crystal & symmetry & system & theory & remark & result \\
\hline
(101) surface of α-cristobalite SiO$_{2}$ with 4.9 Q³ silanols/nm² & - & band of the twist of CH2 bonded to C and O (mixed with the rock of CH3 bonded to C; 3 modes per cell) at the reacting site after the step O-H* + Hf(OEt)4 → O-Hf(OEt)3* + EtOH, in-plane cell area of 1.6 nm² & rev-vdW-DF2 & not checked against measurements; the product may have lower forms & infrared band strength per cell for out-of-plane polarisation 0.4 km/mol \\
the aqueous cleavage of the Ge-Ge bond of GeH2(GeH3)-GeH3 (a cluster model of germanium) by HF2⁻ & - & 4 further explicit waters, etchant at 1 mol/L, direct path with no adduct & ωB97M-V/C-PCM//B3LYP-D4 & this method missed its lab check; no saddle was found, so a constrained structure stands in for it & free energy ΔG at 25 °C of the first activated complex, in which Ge-F forms as Ge-Ge breaks, taking the separated reactants as zero 143.2 kJ/mol \\
amorphous In-Ga oxide (In:Ga = 2:1) & - & In atom (bonded to 6 O; 3.62 Å from the defect) at interstitial H (charge -1; as H on metal; nearest metals In at 1.8 Å, In at 2.0 Å, In at 3.0 Å, In at 3.4 Å and Ga at 3.5 Å) & LAK on r2SCAN geometries & such values missed their lab check, which had only other elements; a learned potential made the glass; usually not the lowest form at this charge; includes a lasting rearrangement of the glass & nuclear quadrupole interaction constant C_Q(¹¹⁵In) -172 MHz \\
excess Zr atom in non-crystalline Cu$_{50}$Ta$_{50}$ & - & atom relaxed after insertion at the largest voids, unweighted mean over sites & PBEsol on r2SCAN geometries & the same calculation in r2SCAN missed its lab check; a learned potential made the glass; other atoms move most in some hops; single hops understate the barrier to diffusion & E$_{m}$ of the easiest single hop 1.46 eV \\
uncovered (111) face of aluminum & - & surface Al atom (bonded to 9 Al, and to N of the adsorbate; 0.1 Å above the adsorbate-free surface's top heavy atom; one of 2 alike) beside reacted NO (split into N (on Al) and O (on Al)), adsorbed at a surface density of 0.91 × 10¹⁴ per cm² & PBEsol ΔSCF on r2SCAN+rVV10 geometries & its lab check passed, but had no case like this; other products may be lower & Al 2p3/2 core-level binding energy relative to E$_{F}$ (calibrated against one experimental peak) 72.71 eV; Al 2p3/2 chemical shift referenced to the substrate's own Al 2p3/2 line 0.06 eV \\
monolayer MoSe2 on a polar monolayer of α-In2Se3-type In2S3 & - & 2×2 on √3×√3 cells, rotated by 30°, the polar layer strained to fit, the polar layer's dipole away from MoSe2, which lies on its sixfold side & HSE06-D3(BJ) on r2SCAN+rVV10 geometries & not checked against measurements & electrostatic potential step ΔV (upper minus lower vacuum) -1.605 V \\
monoclinic HfO2 & P21/c & Sc on Hf's site next to Sn on Hf's site, charge 0, spin 1/2, about C1 symmetry, nucleus: O with 2 Hf at 2.02 to 2.10 Å and 1 Sc at 2.05 Å, 2.76 Å from the atom with the most spin & hybrid DFT (HSE06) & - & Fermi contact hyperfine coupling a$_{iso}$ of ¹⁷O -5.62 MHz; anisotropic part b of the ¹⁷O hyperfine interaction (A∥ = a$_{iso}$ + 2b) -5.40 MHz; ¹⁷O quadrupole coupling constant 0.68 MHz; EFG asymmetry parameter η 0.33; local spin population from Voronoi analysis 0.030 electrons; local s-channel spin population (PAW-sphere projection) 0.001 electrons \\
GaSb & F-43m & Zn on Ga's site at the Ga core of the 30° Shockley partial, Burgers vector 1/6⟨112⟩, line along ⟨110⟩, glide plane (111), core structure: glide set, with its core atoms paired along the line, one defect per 17.3 Å of line & dielectric-dependent r2SCAN hybrid on r2SCAN geometries & the same calculation in r2SCAN missed its lab check in Si; only the best place tried, as it's hardly bound or is repelled; includes the potential of a charged line, which depends on the cell; an electronic state is unsure & defect–dislocation binding energy for q = -1, positive for attraction 0.00 eV \\